DFT results

HSE06+D3 run on CrGa₃Te₆ [P2₁/m] finished: theoretical band gap = 0.14 eV
r2SCAN run on AuZn₂O₃ [C2/m] finished: theoretical band gap = 0.43 eV